formula & symmetry & method & static permittivity \\
\hline
Hf$_2$SiGeO$_8$ & C222 & r2SCAN & 14.5 \\